crystal & symmetry & case & method & maximum distance from B to its first-shell neighbors [Å] & volumetric strain [%] \\
\hline
Ga2AlBAs4 & Pm & P = 6 GPa & DFT (PBE) & 2.186 & -6.732 \\
AlB3N4 & Pmm2 & P = 0.5 GPa & PBE+D3(BJ) & 1.578 & -1.647 \\